First-principles data

| compound | space group | system | method | magnetic moment per atom [μB per atom] |
|---|---|---|---|---|
| Cr2AgS4 | Fd-3m | spins parallel | mBEEF | 0.75 |
| Pd2FeCo | Imm2 | on the lattice of Mn2FeCo | DFT-PBEsol | 1.20 |
| VZrS2Se2 | P-3m1 | at 3 GPa | rev-vdW-DF2 | 0.15 |
| Mn5FeCo4 | P4/mmm | - | DFT-PBEsol | 1.89 |